DFT results

C2N4Si (Pn-3m); MACE-MPA-0 (machine-learned potential); formation energy -0.30 eV/atom
C2CrNb2W (P4mm), (110) surface, 6.7 Å slab; DFT-PBEsol; surface energy 2.44 J/m2
LiO3 (lithium ozonide) (Imm2); TASK; density of states within about 0.2 eV of the Fermi level 0.192 states/eV per atom; mean Fermi velocity 3.469 10⁵ m/s
Pt2In3 (P-3m1), Pb substituting for In (6-fold site), 1 in 18; DFT-PBEsol; substitution energy 1.15 eV